| Compound | Case | Method | Remark | Absolute height of the 1st of 3 peaks in the oxygen K-edge absorption spectrum [Mb] | σ_abs at O K-edge peak 2 of 3 [Mb] | O K-edge absorption cross section at the 3rd of 3 peaks [Mb] |
|---|---|---|---|---|---|---|
| InGaZnO4 in the amorphous state | O atom (of a hydroxyl; neighbours Ga at 1.89 Å (which has 4 O), Zn at 2.03 Å (4 O); H at 0.984 Å; 0.98 Å from the defect) at interstitial H (charge +1; as a hydroxyl; nearest metals Ga at 2.3 Å, Ga at 2.4 Å, Zn at 2.6 Å, Zn at 2.6 Å and Ga at 2.9 Å), 1 eV broadening, energy scale calibrated to ZnO's measured peak | r2SCAN with half a core hole | not checked against measurements; a learned potential made the glass | 1.15 | 1.49 | 0.55 |